PBEsol gives CaBe in Pmma a volume per atom of 24.5 A^3/atom.
r2SCAN gives Sn2Cu in I4/mcm an electronic density of states near the Fermi level (within about 0.4 eV) of 0.380 states/eV per atom and a frequency of the highest optical mode at Γ in the computed cell of 133.9 cm-1.
r2SCAN gives RbMgAgTe2 (rubidium magnesium silver telluride) in No. 119 (-0.5% uniaxial deformation along [001]) an E(ε) − E(0) of 0.076 meV atom⁻¹ and a uniaxial stress (+ tensile, − compressive) of -0.155 GPa.
HISS+SOC gives LaPdZnGa2 in F222 a calculated energy gap of 0.00 eV.
LDA gives YB2 in I4/mmm (on the lattice of YC2) an electronic density of states near the Fermi level (within about 0.2 eV) of 0.436 states/eV per atom and an avg. Fermi velocity vF of 6.175 10⁵ m/s.
vdW-DF2 gives Hf3SSe4Te in P3m1 (remark: doubtful: it includes the strain energy of another functional's geometry) a formation enthalpy of -1.31 eV atom⁻¹.
HSE06 gives gallium nitride (ε_biax = +1% in the (10-10) plane) a calculated lowest direct band-gap energy E_dir of 3.012 eV. In experiments on unstrained GaN (wurtzite, P63mc), the band gap is 3.5 eV (300 K).
r2SCAN gives HfTiSn2C4 (hafnium titanium tin carbide) in No. 156 a volume per atom of 15.3 A^3/atom.
HISS gives AgInI4 (silver indium iodide) in No. 82 (at 3 GPa) a calculated energy gap of 2.89 eV.
LDA gives In6WO12 (indium tungsten oxide) in No. 148 a calculated lowest direct band-gap energy E_dir of 2.094 eV.
LDA gives the Nb-Ru-Cu compound NbRuCu2 in No. 123 a volume per atom of 13.0 A^3/atom.
r²SCAN+SOC gives Mg2Rh2P (magnesium rhodium phosphide) in No. 127 an electronic density of states near the Fermi level (within about 0.2 eV) of 0.434 states/eV per atom.